PBEsol gives TaNbAs$_{2}$O$_{10}$ in P4mm (remark: doubtful: it includes the strain energy of another functional's geometry) a mixing energy relative to NbAsO$_{5}$ and TaAsO$_{5}$ in the P4/nmm structure of 0.409 meV per atom.